{"compound": "monoclinic hafnium oxide", "system": "Cu interstitial neighboring N at the O position (Cuᵢ–N_O), charge +1, spin 1/2, on the O site with 3 Hf at a mean 2.08 Å, about C1 symmetry, nucleus: Hf with 6 O at 2.05 to 2.25 Å, 1 N at 2.10 Å and 1 Cu at 2.52 Å, 2.52 Å from the atom with the most spin", "method": "DD-PBE0 on HSE06 geometries", "remark": "hardly checked against measurements for such a metal; the isotropic part lacks core polarization", "isotropic hyperfine coupling constant of ¹⁷⁷Hf [MHz]": -6.90, "dipolar ¹⁷⁷Hf hyperfine coupling constant T (A∥ = a_iso + 2T) [MHz]": 0.27}